DFT results

r2SCAN run on TaFeB (#189) finished: B0 = 263 GPa